Simulation summary

Compound  Symmetry  System  Method  Remark  Result
CaZnGe  P4/nmm  on the lattice of CaZnSn  HSE06  -  DOS within ~0.2 eV of E<sub>F</sub> 0.144 states/eV per atom
AgB<sub>2</sub>CuSe<sub>4</sub>  P-1  -  GAM  -  formation energy from the elements 0.1 eV per atom
Rb4ZnSb2  R-3m  -  r2SCAN  -  formation energy from the elements -0.6 eV per atom
rock-salt MgO  -  +2.25% uniaxial strain along [111]  rSCAN  -  strain energy E<sub>s</sub> 5.084 meV/atom; uniaxial tensile stress (negative in compression) 7.976 GPa
O<sub>3</sub>SrZn<sub>2</sub>  Immm  -  LDA  -  V/N 12 A^3/atom
InAl3P3As  P3m1  -  HSE06  -  V/N 22 A^3/atom
AgInPt<sub>2</sub>  P4/mmm  -  LDA  -  V/N 16 A^3/atom
L12 HfPt<sub>3</sub>  Pm-3m  -0.75% biaxial strain in the (001) plane  SevenNet-0 (machine-learned potential)  without LO-TO splitting  highest Γ-point phonon frequency 123 1/cm
stannite-type Cu<sub>2</sub>GeTe<sub>4</sub>Zn  -  -0.75% uniaxial strain along [100]  PBEsol  without LO-TO splitting  highest Γ-point phonon frequency 221 1/cm
RuTi<sub>3</sub>  Immm  -  r2SCAN+rVV10  -  V/N 16 A^3/atom
AgIn<sub>4</sub>Ni  P4/mmm  -  r2SCAN  -  lowest optical-branch frequency at the BZ center (negative for an imaginary mode) 71.48 1/cm
Al<sub>3</sub>GaMn<sub>2</sub>Ti<sub>2</sub>  I4mm  -  PBEsol  -  crystallographic density D<sub>x</sub> 5.237 g/cc; nearest-neighbor distance averaged over all atoms 2.622 Å; cell parameter a 3.901 Å; c lattice constant 14.85 Å; average distance from Al to its 12 nearest neighbors 2.718 Å; average distance from Ga to its 12 nearest neighbors 2.712 Å